We ran DFT-LDA on a Si atom occupying an Al lattice site in NbNiAl2 (space group P4/mmm) (1 out of 16) and found that its electronic density of states near the Fermi level (within about 0.4 eV) is 0.402 states/eV per atom.
When Sc4GeS3(100) (space group I4/mmm) (13.1-Å-thick slab) is calculated with HSE06 hybrid DFT, the workfunction is 3.04 eV.
When the (11-20) surface of BaYPt2P2 (space group P-3m1) (10.3 Å film) is calculated with DFT (PBEsol), the electronic density of states near the Fermi level (within about 0.2 eV) is 0.502 states/eV per atom.
When Ge4Se3Te (space group Pm) is calculated with sX-LDA, the calculated largest energy gap near the Fermi level is 0.878 eV and the calculated energy gap between occupied and unoccupied states is 0.878 eV.
When the (100) surface of LaNiAgSi2 (space group P4/nmm) (8.3 Å film) is calculated with WC, the electronic density of states near the Fermi level (within about 0.2 eV) is 0.624 states/eV per atom.
When ZrSi2-type hafnium digermanide(100) (5.7-Å-thick slab) is calculated with DFT (PBEsol) (remark: doubtful: the cell's symmetry or starting geometry may have kept it from a lower structure), the workfunction is 4.51 eV.
We ran DFT (PBEsol) on Ag2ClBr (space group I-42d) and found that its unit-cell edge length a is 5.999 Å, its lattice parameter c is 12.05 Å, its crystal density is 5.071 g/cm³, its mean distance to the closest neighbouring atom is 2.577 Å and its average distance between Br and its 4 nearest neighbours is 2.654 Å.
When LaBiPbSnO6 (space group R3) is calculated with mBJ (remark: doubtful), the directional harmonic mean hole mass ⟨1/mh*⟩⁻¹ is 3.823 m₀.